At the r²SCAN on HSE06 geometries level, substitutional Ge neighboring a native Si interstitial in diamond cubic Si (charge +1, spin 1/2, about Cs symmetry, nucleus: Si with 3 Si at 2.37 to 2.39 Å and 1 Ge at 2.42 Å, 2.8 Å from the atom with the most spin) (remark: this charge is never the stable one; the isotropic part lacks core polarization) shows a ²⁹Si isotropic hf coupling (Axx + Ayy + Azz)/3 of -91.0 MHz and a silicon-29 dipolar hyperfine coupling constant (A∥ − A_iso)/2 of 0.65 MHz.
According to DD-PBE0 on HSE06 geometries, a Cu-for-Si substitution in quartz (SiO2) (P3221, #154) (charge -2, spin 1/2, about C2 symmetry, nucleus: Si with 4 O at 1.59 to 1.62 Å, 5.94 Å from the atom with the most spin, mean of 2 alike) (remark: the isotropic part lacks core polarization) has a ²⁹Si isotropic hf coupling (Axx + Ayy + Azz)/3 of -0.37 MHz and a silicon-29 dipolar hyperfine coupling constant (A∥ − A_iso)/2 of -0.10 MHz.
According to HSE06, interstitial W in 4H-SiC (P63mc) (4H polytype, charge +3, spin 1/2, about Cs symmetry, nucleus: Si with 4 C at 1.77 to 2.04 Å and 1 W at 2.33 Å, 2.33 Å from the atom with the most spin, mean of 2 alike) (remark: the isotropic part lacks core polarization) has a ²⁹Si isotropic hf coupling (Axx + Ayy + Azz)/3 of 17.9 MHz and a silicon-29 dipolar hyperfine coupling constant (A∥ − A_iso)/2 of -1.75 MHz.